DFT results

With HISS, we obtain for MnPSe (Pmn2_1) a mean electron effective mass of 0.26 electron masses.
Calculations on Sr3FeO (Pm-3m) with N12 yield a net magnetic moment of 0.39 μB per atom.